- Sr2Pd2ZnAl (space group Ibam): DFT (r2SCAN) wavelength of the dip in reflectivity 410 nm, minimum reflectance of the dip 42 %
- BaAu4Zn6 (space group P-6m2): DFT (r2SCAN) barium 5d density of states at the Fermi energy per eV per barium atom 0.90, gold 5d density of states at the Fermi energy per eV per gold atom 0.080, zinc 3d density of states at the Fermi energy per eV per zinc atom 0.007
- MgAg6Zn12 (space group R-3m): DFT (r2SCAN) average Mg Bader charge 1.58 e, average Ag Bader charge -0.38 e, average Zn Bader charge 0.06 e
- Na2CdPtO4 (space group P2/m): DFT (r2SCAN) mean atomic volume 12.0 Å³ per atom